{"formula": "hydroxylated α-Al2O3(0001), with 15.3 bridging OH per nm²", "case": "band of the bend of OH bonded to two Al (mixed with the bend of OH bonded to two Al and Hf; the highest in wavenumber of 4 such; one mode per cell) at the reacting site after the step O-H* + Hf(MeCp)2Me(OMe) → O-Hf(MeCp)2(OMe)* + CH4, 1.4 nm² cell", "xc": "rev-vdW-DF2", "remark": "not checked against measurements; the product may have lower forms", "infrared intensity (per cell, field normal to the surface) [km/mol]": 5.8}
{"formula": "Si(100)-(2×1), with one H on each dimer atom", "case": "band of the skeletal bend at Si bonded to C, two O and Si (mixed with the skeletal bend at CH2 bonded to two C; the lower in wavenumber of 2 such; one mode per cell) at the reacting site after the step Si-H* + Si(nPr)(OMe)3 → Si-Si(nPr)(OMe)2* + MeOH, 1.2 nm² cell", "xc": "r2SCAN+rVV10", "remark": "not checked against measurements; this method's intensities are noisy on Si and Ge, and weak ones by twofold or more; the product may have lower forms; less sure, as it couples to atoms that were held", "infrared intensity (per cell, field normal to the surface) [km/mol]": 0.0}